- amorphous SiO2 with 4.1 OH per nm², reaction O-[C5H15N2Si]* + MoCl5 → O-MoCl4* + [C5H15N2Si]Cl at a full inhibitor layer of tris(dimethylamino)(methyl)silane (bound by SiMe(NMe2)3 + H* → SiC5H15N2* + C2H7N; 1.4 per nm²), 1.45 nm² cell, gas at 10 Pa: transition-state theory on rev-vdW-DF2//r2SCAN+rVV10 (remark: not checked against measurements; one patch of a glass that a learned potential made; the adsorbed precursor is ionized, so this holds only at about one per cell; the slab has a lower form; with estimated vibrations) log10(r_net / s⁻¹) per site at 250 °C, competing reactions neglected -13.9, log10(r_net / s⁻¹) per site at 400 °C, competing reactions neglected -11.0, log10(r_net / s⁻¹) per site at 550 °C, competing reactions neglected -9.0